[LDA (VWN)] CaSn2S3 (I4/mmm, no. 139) (remark: doubtful: the gap is so narrow that the bands may be inverted): m_h* (harmonic average over directions) = 0.073 m_0
[r²SCAN] Y2ZrScP2 (Immm), -0.8% biaxial strain in the (001) plane: a-axis length = 3.987 Å, unit-cell edge length b = 4.011 Å, unit-cell edge length c = 15.47 Å, density = 5.045 g/cm^3, ⟨d_NN⟩ = 2.860 Å, shortest Sc–neighbor distance in the first coordination shell = 2.828 Å
[HSE03+SOC] CuZn3 (I4/mmm, no. 139): average volume per atom = 13.8 Å³/atom
[HSE06] SrGeSn2O6 (Imm2, no. 44): density = 6.148 g/cm^3, ⟨d_NN⟩ = 2.067 Å, a-axis length = 5.681 Å, unit-cell edge length b = 8.060 Å, unit-cell edge length c = 5.824 Å, average Ge-site bond length (5 nearest neighbors) = 2.214 Å
[r²SCAN] ZrCoPtZn (F-43m, no. 216): lowest zone-center optical phonon frequency (negative if imaginary) = 139.1 cm⁻¹
[r²SCAN] CaMgAl (Imma, no. 74): electron-phonon resistivity at 300 K = 15.0 μΩ·cm
[HSE06] Ge3As4 (P-43m, no. 215) (remark: doubtful: it includes the strain energy of another functional's geometry): formation energy per atom = -0.02 eV atom⁻¹
[PET-MAD-S 1.6 (machine-learned potential)] Cd3Al2GaSb3Te3 (Cm, no. 8): formation energy per atom = -0.39 eV atom⁻¹
[MS1] Y2ZnFe3 (R-3m, no. 166) (remark: doubtful): average volume per atom = 16.8 Å³/atom
[r2SCAN+rVV10] Sc3Ru2Au (Cmmm): density of states within about 0.2 eV of the Fermi energy = 0.271 states/eV per atom
[SOGGA] FeAs2O (Pmc2_1, no. 26), uniaxially strained by -2.4% along [100]: net spin moment = 0.00 Bohr magnetons per atom
[AM05] Sn4BN3 (Pm-3m, no. 221): computed energy band gap = 0.00 eV